Within DFT-PBEsol, GaFe₅(100) (space group Cmmm) (5.9 Å film) is found to have a surface energy of 2.56 J m-2.

Within DFT-r2SCAN, the (10-11) surface of Ta6Fe7 (space group R-3m) (12.3 Å film) is found to have a surface energy of 3.02 J m-2.